- WS₂, 2D slab: LDA ionisation energy 5.93 eV
- B27 TiSi: PBEsol (remark: doubtful: the average over energy may be far from the value at the Fermi level itself, and can even change the other way) density of states within about 0.4 eV of the Fermi energy 0.402 states/eV per atom
- monoclinic HfSSe (C2/m): r2SCAN+rVV10 (remark: doubtful: it includes the strain energy of another functional's geometry) E_form -1.72 eV/atom
- rhombohedral ordered Hg₀.₅Zn₀.₅Te₀.₂₅S₀.₂₅Se₀.₅ (R3m), SL with (m, n) = (2, 2): PBEsol E_form -0.35 eV/atom
- tetragonal MoGeSi (I4mm): PBEsol E_form -0.40 eV/atom
- HfTiTa2N4 (Pmm2), 1 + 1 superlattice: PBE crystal density 12.48 g/cc, nearest-neighbor distance averaged over all atoms 2.196 Å, unit-cell parameter a 3.011 Å, b-axis lattice constant 5.475 Å, lattice parameter c 5.202 Å, average distance between Hf and its 6 nearest neighbours 2.232 Å
- tetragonal CeCu₂SiGe (I4mm): r2SCAN density of states within about 0.4 eV of the Fermi energy 1.026 states/eV per atom, spin polarization P close to the Fermi level 64.94 %, largest local magnetic moment (spin contribution) 0.539 μ_B
- orthorhombic SnPbSi₂CGe₃ (Pmm2), SL with (m, n) = (1, 1): SCAN average volume per atom 22.4 Å³ per atom
- orthorhombic FeCoPt₃PdNi₂ (Pmm2), SL with (m, n) = (1, 1): PBEsol density of states within about 0.4 eV of the Fermi energy 1.166 states/eV per atom, spin polarization P close to the Fermi level -54.99 %, largest local magnetic moment (spin contribution) 3.142 μ_B
- GaTe, 2D slab: r2SCAN ionisation energy 5.58 eV
- Bi₂Se₃, 2D slab: PBE+D4 E_vac − E_CBM 4.98 eV
- monoclinic Al₃Ga₃As₂Sb₄ (Pc), SL with (m, n) = (2, 2): PBE average distance between Ga and its 4 nearest neighbours 2.632 Å, average distance between Al and its 4 nearest neighbours 2.632 Å